Calculated properties

Task: estimate the r²SCAN+rVV10 result for Sb2O5 (C2/c).
Answer: heat of formation -1.49 eV atom⁻¹
Experimentally, it has a formation enthalpy of -230 kcal/mol (298 K).

Q: What does r2SCAN give for Be3O4Pb (#190)?
A: The heat of formation is -2.43 eV atom⁻¹.

Q: What does r2SCAN give for As2Co2K (#139)?
A: The heat of formation is -0.37 eV atom⁻¹.

Q: What does r²SCAN+rVV10 give for Cl4MgTl2 (#121)?
A: The heat of formation is -1.59 eV atom⁻¹.

Q: What does PBE give for Na6GeAs (P-6m2)?
A: The heat of formation is -0.21 eV atom⁻¹.

Task: estimate the HSE06 result for MgSiO3 post-perovskite (Cmcm).
Answer: heat of formation -2.68 eV atom⁻¹
Experimentally, MgSiO3 (phase not stated) has a formation enthalpy of -369.89 kcal/mol (298.15 K).

Task: estimate the r2SCAN result for BRh3Ta (#221).
Answer: heat of formation -0.30 eV atom⁻¹

Task: estimate the r2SCAN result for CdCr8Ge3Se16 (#160).
Answer: heat of formation -0.66 eV atom⁻¹